{"compound": "Ag₃Sc₂SnSe₆", "space_group": "C2/m, No. 12", "method": "DFT-r2SCAN", "interband ε2 (0.5 eV)": 0.14, "interband ε2 (0.75 eV)": 2.0, "interband ε2 (1 eV)": 4.5, "interband ε2 (1.25 eV)": 5.6, "interband ε2 (1.5 eV)": 7.0, "interband ε2 (2 eV)": 4.8}
{"compound": "chalcopyrite beryllium silicon nitride", "space_group": "I4̄2d, No. 122", "method": "DFT-r2SCAN", "shear modulus [GPa]": 188, "Young's modulus [GPa]": 447, "Poisson ratio": 0.19, "density [g/cm³]": 3.25, "hydrostatic bulk modulus [GPa]": 238, "universal anisotropy index": 0.67, "measured": "BeSiN2 (wurtzite, P63mc): density 3.24 g/cm³ (calculated from lattice parameters, X-ray)"}
{"compound": "C₃H₅N₃S", "space_group": "P2₁/c, No. 14", "method": "r2SCAN+rVV10", "bulk over shear modulus": 2.35, "longitudinal sound speed [km/s]": 3.48, "transverse sound speed [km/s]": 1.81, "mean sound speed [km/s]": 2.03, "Debye temperature [K]": 273, "minimum lattice thermal conductivity [W/(m K)]": 0.81}
{"compound": "Ba₂In₃Ge", "space_group": "Pmm2, No. 25", "method": "DFT-r2SCAN", "volume [Å³ per atom]": 34}
{"compound": "La2Al3Ge", "space_group": "Pmm2", "method": "DFT-r2SCAN", "states at the Fermi level per eV per atom of its element (La 5d)": 0.72, "states at the Fermi level per eV per atom of its element (La 4f)": 0.057, "states at the Fermi level per eV per atom of its element (Al 3p)": 0.18, "states at the Fermi level per eV per atom of its element (Ge 4s)": 0.007, "states at the Fermi level per eV per atom of its element (Ge 4p)": 0.098}
{"compound": "Nb₂RhAu", "space_group": "P4/mmm, No. 123", "method": "DFT-r2SCAN", "reflectance (450 nm) [%]": 54, "reflectance (550 nm) [%]": 64, "reflectance (633 nm) [%]": 64, "reflectance (650 nm) [%]": 64}
{"compound": "Nb₃GaC₂", "space_group": "P6₃/mmc, No. 194", "method": "DFT-r2SCAN", "shear modulus [GPa]": 139, "Young's modulus [GPa]": 345, "Poisson ratio": 0.24, "density [g/cm³]": 7.73, "hydrostatic bulk modulus [GPa]": 219, "universal anisotropy index": 0.11}
{"compound": "TaMnPd14", "space_group": "P4/mmm", "method": "DFT-r2SCAN", "volume [Å³ per atom]": 15}